First-principles data

tetragonal Li4SnO4 (I4/m) by PBEsol => calculated smallest direct gap 1.715 eV